## Er2O14STe4 (space group P-1)
r2SCAN results
m*_DOS (electrons): 4.2 mₑ
conduction-band effective DOS at 300 K: 2.2e+20 cm⁻³
energy distance from the lowest conduction band to the next: 0.14 eV
effective mass of holes: 6.2 mₑ
hole density-of-states effective mass: 6.9 mₑ
NV (300 K): 4.6e+20 cm⁻³